Simulation summary

Within r2SCAN+rVV10, the reaction Ge-H* + Ti(NMe2)4 → Ge-Ti(NMe2)3* + HNMe2 (ligand exchange on a hydrogen-ended surface) on Ge(111), with one H on each top Ge atom (1.25 nm² slab cell) is found to have a new Ti-Ge bond length in the product of 2.72 Å.